Crystal & System & Theory & Remark & Result \\
\hline
breaking of the Si-N bond by H2F3⁻(aq) in SiN_x modeled as the cluster SiF3-NHSiH3 & 3 further explicit waters, etchant at 1 mol/L, associative path & PBE0-D3(BJ)/SMD//B3LYP-D4 & this method missed its lab check & Gibbs energy ΔG at 25 °C of the third intermediate (an adduct) referenced to infinitely separated reactants -51.9 kJ mol⁻¹; relative Gibbs energy of TS4 (hydrogen transfer, 25 °C, separated reactants taken as zero) -38.5 kJ mol⁻¹; Gibbs free energy of the fourth intermediate (adduct) relative to the separated reactants at 25 °C -41.4 kJ mol⁻¹; relative Gibbs energy of transition state 5 (Si–N scission, 25 °C, separated reactants = 0) -14.9 kJ mol⁻¹; ΔG_PC relative to isolated reactants (T = 25 °C) -54.9 kJ mol⁻¹ \\
H2PO4⁻-assisted hydrolysis of the Si–N bond in Si(NH2)3-NHSiH3 (a silicon nitride cluster model) in aqueous solution & 3 further explicit waters, etchant at 1 mol/L, associative path & LC-ωPBE-D3(BJ)/SMD//B3LYP-D4 & this method missed its lab check & Gibbs energy ΔG at 25 °C of the third intermediate (an adduct) referenced to infinitely separated reactants -26.0 kJ mol⁻¹; Gibbs free energy change at 25 °C on going from the separated reactants to transition state 4 (breaking of the Si-N bond) -6.2 kJ mol⁻¹; ΔG_PC relative to isolated reactants (T = 25 °C) -23.3 kJ mol⁻¹ \\
aqueous acid attack by H3O⁺ on cluster-modeled SiO2 (Si(OH)F2-OSi(OH)3) with hydrolytic Si-O bond rupture & 3 further explicit waters, etchant at 1 mol/L, associative path & r2SCAN-D4/SMD//B3LYP-D4 & this method missed its lab check; probably too high, as the hydronium must stay beside the bond & Gibbs energy ΔG at 25 °C of the third intermediate (an adduct) referenced to infinitely separated reactants 53.6 kJ mol⁻¹; Gibbs free energy change at 25 °C on going from the separated reactants to transition state 4 (breaking of the Si-O bond) 64.8 kJ mol⁻¹; ΔG_PC relative to isolated reactants (T = 25 °C) 36.4 kJ mol⁻¹ \\
aqueous cleavage of the Si-N bond of Si(NH2)3-N(SiH3)2 (a cluster model of silicon nitride) by acetic acid & 3 further explicit waters, etchant at 1 mol/L, associative path & ωB97M-V/C-PCM//B3LYP-D4 & this method missed its lab check & Gibbs energy ΔG at 25 °C of the third intermediate (an adduct) referenced to infinitely separated reactants -7.8 kJ mol⁻¹; Gibbs free energy change at 25 °C on going from the separated reactants to transition state 4 (breaking of the Si-N bond) 67.8 kJ mol⁻¹; ΔG_PC relative to isolated reactants (T = 25 °C) -33.2 kJ mol⁻¹ \\